DFT results

LAK on r2SCAN geometries run on amorphous In-Zn oxide (In:Zn = 5:1), H atom (neighbours In at 1.77 Å (which has 5 O), In at 1.89 Å (5 O); nearest O at 2.64 and 2.66 Å) at interstitial H (charge -1; as H on metal; nearest metals In at 1.8 Å, In at 1.9 Å, In at 3.0 Å, In at 3.5 Å and Zn at 3.6 Å) (remark: such values missed their lab check, which had only other elements; a learned potential made the glass; usually not the lowest form at this charge) finished: electric quadrupole coupling constant C_Q of the ²H nucleus = 0.089 MHz, quadrupolar asymmetry parameter η_Q = 0.10
r2SCAN+rVV10 run on one Cl atom on free-standing graphene with a divacancy whose 4 rim atoms are replaced by N and O in turn (remark: barely checked against measurements) finished: E_ads at the preferred site (vs. isolated atom, > 0 if bound) = 1.42 eV, energy relative to ½ Cl2, at its deepest site = -0.13 eV, energy relative to an adatom on the pristine sheet, at its deepest site = -0.54 eV